First-principles data

Formula, System, Functional, Remark, Result
Ir(111) (clean surface), "O atom (bonded to Ru, and to Ir of the surface; one of 3 alike) of intact adsorbed RuO4, adsorbate coverage of 0.98 per nm²", PBEsol ΔSCF on r2SCAN+rVV10 geometries, "not checked against measurements; at best metastable, as a reacted form is lower", O 1s XPS chemical shift referenced to O bonded to Ru in the free RuO4 molecule after addition of the adsorbate-free surface's work function -4.35 eV
the aqueous equilibrium [Ga(H2O)6]³⁺ + H2P2O7²⁻ ⇌ [Ga(H2P2O7)(H2O)4]⁺ + 2 H2O, "ligand, in any protonation state: pyrophosphate", LC-ωPBE-D3(BJ)/SMD//B3LYP-D4 with no outer waters, the same calculation in ωB97M-V/SMD missed its lab check; the method's mean absolute error on like measurements is 8.8 log units, log stability constant (log₁₀ K) at 25 °C 21.5
a-HfO2 (6.7 OH/nm²), "reaction [C11H19O2]* + HfCp(NMe2)3 → NMe2* + [C11H19O2]Hf(C5H5)(NMe2)2* (HfCp(NMe2)3 = (cyclopentadienyl)tris(dimethylamido)hafnium) at a full inhibitor layer of 2,2,6,6-tetramethyl-3,5-heptanedione (enol) (bound by Hthd + OH* → C11H19O2* + H2O; 1.7 per nm²), surface cell area 1.19 nm², p = 10 Pa", transition-state theory on ωB97M-V//r2SCAN+rVV10, "not checked against measurements; from a constrained structure, not a true saddle; one patch of a glass that a learned potential made; with estimated vibrations", log10(k/s⁻¹) from the adsorbed state at 250 °C -32.7
"hydroxylated β-Ga2O3(010), with 5.8 terminal OH and 5.8 bridging OH per nm²", "reaction O-H* + Sn(tBu)(NMe2)3 → O-Sn(tBu)(NMe2)2* + HNMe2 (first ligand exchange), 1.37 nm² cell", ωB97M-V//r2SCAN+rVV10, r2SCAN+rVV10 missed its lab check on barriers; includes a rearrangement after desorption; other bonds change too, "maximum uphill energy along the full pathway through desorption, from any state to any later one 0.25 eV"
amorphous In-Ga-Zn oxide (In:Ga:Zn = 1:4:1), "O atom (bonded to 2 In and 2 Ga; 3.13 Å from the defect) at interstitial H (charge -1; as a hydroxyl; nearest metals Ga at 2.4 Å, Ga at 2.5 Å, Ga at 2.9 Å, In at 3.1 Å and Ga at 3.3 Å)", r2SCAN, "not checked against measurements; a learned potential made the glass; metals trap two of the electrons, and in HSE06 such forms are almost never as stable as charge +1; without the cell's charged background, about 0.2 eV higher per unit of positive charge; with the core hole its sign may differ", O 1s BE shift (initial state only) vs. mean O BE of the defect-free film -0.22 eV; defect-induced initial-state shift in the O 1s binding energy of the same atom 0.03 eV
F_O at the 180° (11-20) DW in R3c-LiNbO3, "Y wall, defect charge +1, fractional position (0.25, 0.625, 0.875) in the non-polar parent's rhombohedral cell, areal density one defect per 82 Å²", r2SCAN on r2SCAN+rVV10 geometries, "not checked against measurements; uncorrected for its images' field, which can attract the wall", "binding energy of the defect to the domain wall, positive for attraction -0.023 eV; absolute energy difference between the two domains 0.018 eV"
polar o-Hf0.5Zr0.5O2 co-doped with cation-site Ta (6.25%) and anion-site N (3.12%), "fully relaxed, one Hf15Zr15Ta2O62N2 SQS, uniform switching through the tetragonal P4_2/nmc structure", HSE06 on r2SCAN+rVV10 geometries, not checked against measurements, ferroelectric switching barrier 57.1 meV per formula unit
single N2 molecule on free-standing 1L h-BN with a triangular N-centred four-atom vacancy whose 6 edge atoms are replaced by O, -, RPBE-D3(0) on r2SCAN+rVV10 geometries, "r2SCAN+rVV10 missed its lab check on the few such cases measured; partly strain, at r2SCAN+rVV10's lattice constant", ΔE (free gas → permeation TS) 1.05 eV; permeation barrier from the physisorbed state 1.18 eV
a-SiO2 (4.1 OH/nm²), "reaction O-H* + SiH(NMe2)3 → O-Si(NMe2)3* + H2 (first ligand exchange), 1.45 nm² surface cell", r2SCAN+rVV10, one patch of a glass that a learned potential made, H-H distance at the transition state (a bond that the reaction forms) 0.83 Å; saddle-point distance R(Si···O) of the bond formed in the reaction 2.37 Å; saddle-point distance R(O···H) of the bond broken in the reaction 1.55 Å; saddle-point distance R(Si···H) of the bond broken in the reaction 1.83 Å; imaginary wavenumber of the transition state (lower limit) 481 cm⁻¹
isolated neutral S–S diatomic system, "interaction energy as a fraction of the bare internuclear repulsion, lowest state identified", scalar-relativistic r2SCAN, not checked against measurements, interatomic screening function at 0.45 Å separation 0.107; interatomic screening function at 0.5 Å separation 0.0877; interatomic screening function at 0.6 Å separation 0.0619; interatomic screening function at 0.7 Å separation 0.0459; interatomic screening function at 0.8 Å separation 0.0351; interatomic screening function at 0.9 Å separation 0.0264
InGaZnO4 quenched into the amorphous state at 270 K ps⁻¹, "O atom (neighbours Ga at 1.86 Å (which has 4 O), Ga at 2.10 Å (4 O), In at 2.16 Å (6 O), In at 2.23 Å (6 O); 2.35 Å from the defect) at interstitial H (charge -1; as H on metal; nearest metals Ga at 1.7 Å, Ga at 1.8 Å, Ga at 2.5 Å, In at 2.8 Å and Ga at 3.2 Å)", HSE06 ΔSCF on r2SCAN geometries, "not checked against measurements; a learned potential made the glass; usually not the lowest form at this charge; includes a lasting rearrangement of the glass; without the cell's charged background, about 0.2 eV higher per unit of positive charge", core-electron binding energy shift ΔCEBE of O 1s from the O mean in the defect-free film 0.47 eV
gaseous BiI2⁻, "triplet, anion of: bismuth diiodide", ωB97M-V//ωB97X-D3(BJ), -, singlet–triplet electronic energy gap (ES − ET) 0.16 eV
the gas-phase reaction [MnCl2]2 → 2 MnCl2, -, a collision-limit estimate on r2SCAN-D4//PBE0-D3(BJ), not checked against measurements; a ground state's spin is unsure, "maximum possible log10 k∞ at 200 °C, k∞ in s⁻¹ 2.5; maximum possible log10 k∞ at 300 °C, k∞ in s⁻¹ 5.2; maximum possible log10 k∞ at 400 °C, k∞ in s⁻¹ 7.1"
"H-saturated Si(100)-2×1 (two H per dimer, one on each Si)", "reaction Si-H* + SiH3(NSi2H6) → Si-SiH3* + disilazane (ligand exchange on a hydrogen-ended surface), 1.18 nm² surface cell", transition-state theory on HSE06-D3(BJ)//r2SCAN+rVV10, not checked against measurements, log10 of the pseudo-first-order rate constant (s⁻¹) for reaction of a free site with the gas at 1 Torr and 100 °C -13.3; log10 of the pseudo-first-order rate constant (s⁻¹) for reaction of a free site with the gas at 1 Torr and 200 °C -10.5; log10 of the pseudo-first-order rate constant (s⁻¹) for reaction of a free site with the gas at 1 Torr and 300 °C -8.6; log10 of the pseudo-first-order rate constant (s⁻¹) for reaction of a free site with the gas at 1 Torr and 400 °C -7.3; log_10 k(100 °C) for barrier crossing by the adsorbed reactant (k in s⁻¹) -9.1; log_10 k(200 °C) for barrier crossing by the adsorbed reactant (k in s⁻¹) -4.6
Ti(cyclo[CCHCHCHCHCH])* dissociation on Al-terminated Al3Ti(110) (forming Ti* + cyclo[CCHCHCHCHCH]*), -, harmonic transition-state theory on rev-vdW-DF2, this method missed its lab check on barriers; the saddle has no imaginary mode on a rigid slab; the program warned about an electronic state, log10(kf/s⁻¹) at 200 °C -7.0; log10(kf/s⁻¹) at 300 °C -3.4; log10(kf/s⁻¹) at 400 °C -0.8; log10 of the backward rate constant in site⁻¹ s⁻¹ at 300 °C and unit coverages 9.3
O vacancy near the interface of SiO2 on relaxed Si0.25Ge0.75(001), "0.1 Å into the Si0.25Ge0.75 from interface 1, total charge 0, reaction: Si-Si + H2 → Si-H + H-Si", r2SCAN+rVV10, one path at one site in one model; not checked against measurements, ETS − EFS 1.66 eV